Calculated properties

loss of F⁻ from SnF(NH₂)₃ on gas-phase electron attachment to leave neutral Sn(NH₂)₃
functional: ωB97M-V//ωB97X-D3(BJ)
remark: not checked against measurements
minimum energy thermochemically required for the reaction at 0 K: 1.70 eV

monoclinic HfO₂ (P21/c) in which lanthanum takes 6.25% of the metal sites by successively filling neighboring metal planes normal to the polar phase's c axis and is compensated by vacancies at 1.56% of the oxygen positions, stress-free, Hf30La2O63 cell
functional: HSE06 on r²SCAN+rVV10 geometries
remark: not checked against measurements
total energy relative to the ferroelectric orthorhombic phase (Pca21): -41.0 meV per formula unit

the gas-phase reaction CH2ICHO → CH2CHO + I
functional: PBE0-D3(BJ)
reaction enthalpy Δ_rH at T = 298 K: 190.7 kJ/mol
molar reaction entropy at 298 K, 1 bar: 123 J/(mol K)

4H-silicon carbide [P6₃mc], silver at the silicon position, on the 2b site with 4 C neighbours at a mean 1.89 Å
functional: DD-RSH-CAM
full width at half maximum of the emission band at 300 K for electron capture at charge 0: 0.35 eV

adsorbed iridium cluster of 6 atoms on clean MgO(100), lowest form found, unreacted with the surface
functional: PBEsol
remark: the same calculation in r2SCAN+rVV10 missed its lab check
island binding energy per atom with respect to well-separated adatoms (> 0 if bound): 3.17 eV
energy per metal atom referenced to the bulk phase of the metal: 2.80 eV
E_b = (E_slab + n E_atom − E_cluster/slab)/n: 5.58 eV
reaction energy for dissociation into adsorbed fragments of 4 and 2 atoms: 5.55 eV
reaction energy for dissociation into adsorbed fragments of 3 and 3 atoms: 5.82 eV

the gas-phase dissociative ionization e⁻ + SnF4(AsH3) → SnF4⁺ + AsH3 + 2 e⁻
functional: r²SCAN-D4//ωB97X-D3(BJ)
remark: not checked against measurements
minimum energy thermochemically required for the reaction at 0 K: 14.11 eV

YF₃ (010), ligand transfer F* + BCl3 → Cl* + BFCl2, which hands Cl to a top Y atom (originally bonded to 8 F), 1.66 nm² cell
functional: HSE06-D3(BJ)//r²SCAN+rVV10
remark: not checked against measurements
adsorption energy before reaction (negative if bound): -0.98 eV
energy change of reaction, separated reactants to products after desorption: -0.54 eV
ΔE from separated reactants to adsorbed products, prior to desorption: -0.86 eV
product desorption energy: 0.32 eV

hydroxylated α-Al₂O₃(0001) slab carrying 15.3 bridging OH groups per square nanometer of surface, Sn atom (in F3Sn; bonded to 3 F, and to 2 O of the surface) of reacted SnF4 (split into F3HOSn (with OH from the slab, on O) and F (on Al)), coverage 0.73 per nm²
functional: HSE06 ΔSCF on r²SCAN+rVV10 geometries
remark: not checked against measurements; other products may be lower; less sure, as electrons probably drifted into a level that the hole pulls down
Sn 3d5/2 BE shift from Sn with 4 bonded F neighbors in SnF₄ vapor: -3.97 eV

Cl-terminated Si₀.₅Ge₀.₅(100)-(2×1) surface with one Cl per dimer atom, etch step (*Ge)(*Si)SiCl2 + HCl(g) → (*Si)SiCl3 + *GeH (HCl breaking the Si-Ge back bond; once the site has reacted with 1 Cl2), 1.22 nm² cell
functional: r²SCAN+rVV10
remark: includes the strain of a crowded layer; one random arrangement of the alloy
zero-point correction to the activation barrier from the adsorbed state: -0.09 eV
ZPVE correction to the saddle-point energy relative to isolated reactants: -0.06 eV
ZPE correction to E_ads before reaction: 0.03 eV

amorphous 4:2:3 indium-gallium-zinc oxide, In atom (bonded to 5 O at 2.04 to 2.31 Å), defect-free, quenched sample 4
functional: LAK on r²SCAN geometries
remark: such values missed their lab check, which had only other elements; a learned potential made the glass
C_Q (e²qQ/h) of ¹¹⁵In: -231 MHz

the reaction HCO* → CH* + O* on Si-terminated tetragonal WSi2(112)
functional: harmonic transition-state theory on RPBE//rev-vdW-DF2
log10 of the rate constant of the forward reaction in s⁻¹ at 200 °C: 5.7
log10 of the rate constant of the forward reaction in s⁻¹ at 300 °C: 7.1
log10 of the rate constant of the forward reaction in s⁻¹ at 400 °C: 8.0

amorphous Si₃N₄ with 4.3×10¹⁴ cm⁻² NH₂ and 4.3×10¹⁴ cm⁻² NH, reaction Mo(CO)6 → MoC6O6(NH2)* (in which the surface's Si-N bond parts, with what it took from the surface in brackets) at a full inhibitor layer of benzenethiol (bound by PhSH + NH2* → C6H5S* + NH3; 3.4 per nm²), 1.16 nm² cell, gas at 10 Pa
functional: transition-state theory on rev-vdW-DF2//r²SCAN+rVV10
remark: not checked against measurements; its edge-sharing tetrahedra may be unusually reactive; one patch of a glass that a learned potential made; the slab has a lower form; with estimated vibrations
log10[k(250 °C)/s⁻¹] for the adsorbed precursor state reacting: -16.3

amorphous In-Zn-O with In:Zn = 1:3, O atom (bonded to 3 Zn at 1.88 to 1.96 Å), defect-free, quenched sample 1
functional: HSE06 on r²SCAN geometries
remark: such values missed their lab check; a learned potential made the glass; the sign means little, as η is near 1
nuclear quadrupole coupling constant C_Q of ¹⁷O: 3.92 MHz

amorphous ZrF₄ (a-ZrF₄), reaction Zr* + F* + Al(CH3)3(g) → Zr(CH3)* + AlF(CH3)2(g) at a top Zr atom (originally bonded to 6 F), 1.39 nm² cell
functional: HSE06-D3(BJ)//r²SCAN+rVV10
remark: not checked against measurements; one site of one small amorphous model
reaction energy of the ligand's uptake: 0.27 eV

SrTiO3 [Pm-3m], cubic perovskite structure, in tension along [110], other stresses relaxed
functional: PBEsol
remark: the same calculation in r2SCAN missed its lab check; in r2SCAN the structure is unstable, or nearly so, even before it's strained; earlier instabilities weren't tested
ideal tensile strength (first maximum of the true stress): 54.2 GPa

gaseous NbO(OH)2⁻, singlet, anion of: dihydroxooxoniobium
functional: ωB97X-D3(BJ)
vibrational zero-point energy: 0.752 eV
harmonic frequency of the softest vibrational mode: 102 cm-1
highest harmonic frequency: 3931 cm-1

gaseous SiCl2(SMe2)⁻, doublet, in loosely held pieces, anion of: dichloro(dimethyl sulfide)silicon
functional: ωB97X-D3(BJ)
vibrational zero-point energy: 2.164 eV

aqueous-phase conversion of [Sc(H₂O)₇]³⁺ to [Sc(HPO₄)(H₂O)₅]⁺ by uptake of HPO₄²⁻ and loss of 2 H₂O, ligand, in any protonation state: phosphate
functional: ωB97M-V/SMD//B3LYP-D4 with 12 explicit outer waters plus a DLPNO-CCSD(T) correction found without them
remark: the same calculation in ωB97M-V/SMD missed its lab check; the method's mean absolute error on like measurements is 2.3 log units
log10 of the association constant at 25 °C: 10.3

zinc-blende indium phosphide, complex of a phosphorus antisite on the indium site and oxygen at the phosphorus position, in its lowest form at each charge
functional: r2SCAN
lowest principal value of the force dipole tensor at defect charge q = +1, Fermi level at the top of the valence band (positive when it dilates the crystal): -17.6 eV
intermediate principal value of the elastic dipole tensor (positive = expansive) for charge state +1, Fermi level at the VBM: -17.6 eV
largest elastic dipole eigenvalue at charge +1, Fermi energy at the valence-band maximum (positive if the lattice expands): 1.9 eV

CH₃N* → CH₃* + N* on Ni/Si-terminated NiSi(111)
functional: rev-vdW-DF2
remark: not checked against measurements
surface reaction energy ΔE, each adsorbate in its own cell: -0.44 eV

Cl adsorbed on clean Pt(111), coverage 15.0 nm⁻², removal of one surface atom as PtCl2(g), 0.80 nm² cell
functional: RPBE//r²SCAN+rVV10
remark: not checked against measurements; a rebuilt layer, which a real surface needn't reach; an upper bound
energy of removal at the most favourable site found, using surface ligands where any are needed: 0.63 eV

TiN(001)/monoclinic HfO₂(010)/TiN(001) capacitor with excess oxygen (7.5 atoms/nm²), O atom (bonded to 3 Hf at 2.07 to 2.23 Å and 1 La at 2.30 Å; bonded to the added La; 4.8 Å into the monoclinic HfO2(010) from the electrode's outer plane) at La on Hf's site (3.0 Å into the monoclinic HfO2(010) from the electrode's outer plane) in a stack
functional: r2SCAN
remark: one small model of the interface; includes a wider rearrangement of the stack
Bader charge on O in the ground state: -1.33 e
number of electrons gained by the core-ionized atom in bands within ~1 eV of E_F: 0.00

m-hafnium oxide, boron at the hafnium position, charge +1, spin 1, about C1 symmetry, nucleus: O with 3 Hf at 2.11 to 2.24 Å and 1 O at 2.19 Å, 3.84 Å from the atom with the most spin
functional: r²SCAN on HSE06 geometries
remark: a lower, rearranged state exists
C_Q(¹⁷O): -9.75 MHz
Voronoi atomic spin population ρ: 0.619 electrons

technetium–indium neutral-atom pair in isolation, lowest electronic state found
functional: scalar-relativistic r²SCAN
ΔE from the lowest to the next-lowest electronic configuration found at R = 1.6 Å: 0.31 eV
ΔE from the lowest to the next-lowest electronic configuration found at R = 1.8 Å: 0.75 eV
ΔE from the lowest to the next-lowest electronic configuration found at R = 2.2 Å: 0.73 eV
ΔE from the lowest to the next-lowest electronic configuration found at R = 2.4 Å: 0.32 eV